[transition-state theory on optB88-vdW//r2SCAN+rVV10] amorphous MoO3 with 4.1 OH/nm² (model of the native oxide on Mo), tetrakis(dimethylamido)hafnium adsorbed on a full inhibitor layer of aniline (bound by aniline + OH* → C6H6N* + H2O; 2.7 per nm²), 10 Pa gas pressure, 1.46 nm² cell (remark: not checked against measurements; one patch of a glass that a learned potential made; with estimated vibrations): log10 of the equilibrium fractional coverage by the intact molecule at 250 °C, ignoring reactions = 0.0
[transition-state theory on HSE06-D3(BJ)//r2SCAN+rVV10] a-SiO2 (4.1 OH/nm²), MoO2Br2 adsorbed on a full inhibitor layer of acetic acid (bound by AcOH + OH* → C2H3O2* + H2O; 3.4 per nm²), 10 Pa gas pressure, 1.45 nm² cell (remark: not checked against measurements; one patch of a glass that a learned potential made; the slab has a lower form; with estimated vibrations): log10 of the equilibrium fractional coverage by the intact molecule at 400 °C, ignoring reactions = -7.0
[transition-state theory on HSE06-D3(BJ)//r2SCAN+rVV10] a-HfO2 (6.7 OH/nm²), (cyclopentadienyl)tris(dimethylamido)hafnium adsorbed on a full inhibitor layer of pivalic acid (bound by tBuCOOH + OH* → C5H9O2* + H2O; 3.3 per nm²), 10 Pa gas pressure, 1.19 nm² cell (remark: not checked against measurements; one patch of a glass that a learned potential made; with estimated vibrations): log10 of the equilibrium fractional coverage by the intact molecule at 250 °C, ignoring reactions = -9.5
[transition-state theory on HSE06-D3(BJ)//r2SCAN+rVV10] a-Si3N4 with an areal density of 4.3 per nm² for NH2 and 4.3 per nm² for NH, MoO2Cl2 adsorbed on a full inhibitor layer of acetic acid (bound by AcOH + NH2* → C2H3O2* + NH3; 4.3 per nm²), 10 Pa gas pressure, 1.16 nm² cell (remark: not checked against measurements; one patch of a glass that a learned potential made; the slab has a lower form; with estimated vibrations): log10 of the equilibrium fractional coverage by the intact molecule at 400 °C, ignoring reactions = -4.7
[transition-state theory on HSE06-D3(BJ)//r2SCAN+rVV10] hydroxylated ZrO2(-111) in the monoclinic phase, with 4.5 bridging OH/nm², tetrakis(dimethylamido)hafnium adsorbed on a full inhibitor layer of acetylacetone (enol) (bound by Hacac + OH* → C5H7O2* + H2O; 3.0 per nm²), 10 Pa gas pressure, 1.33 nm² cell (remark: not checked against measurements; with estimated vibrations): log10 of the equilibrium fractional coverage by the intact molecule at 250 °C, ignoring reactions = -9.8
[transition-state theory on r2SCAN+rVV10] a-Al2O3 (7.2 OH/nm²), MoCl5 adsorbed on a full inhibitor layer of CF3C2H4SH (bound by CF3C2H4SH + OH* → C3H4SF3* + H2O; 2.7 per nm²), less one molecule per cell,, 10 Pa gas pressure, 1.11 nm² cell (remark: not checked against measurements; one patch of a glass that a learned potential made; the slab has a lower form; with estimated vibrations): log10 of the equilibrium fractional coverage by the intact molecule at 400 °C, ignoring reactions = -1.5
[transition-state theory on rev-vdW-DF2//r2SCAN+rVV10] bare TiN(100) slab, tetrakis(dimethylamido)molybdenum adsorbed on a full inhibitor layer of acetylacetone (enol) (bound by Hacac → C5H7O2* + ½ H2; 3.4 per nm²), less one molecule per cell,, 10 Pa gas pressure, 1.78 nm² cell (remark: not checked against measurements; with estimated vibrations): log10 of the equilibrium fractional coverage by the intact molecule at 250 °C, ignoring reactions = -11.2
[transition-state theory on rev-vdW-DF2//r2SCAN+rVV10] clean Ru(0001), 1-hexene adsorbed, 10 Pa gas pressure, 1.01 nm² cell (remark: this method missed its lab check on desorption): log10 of the equilibrium fractional coverage by the intact molecule at 250 °C, ignoring reactions = 0.0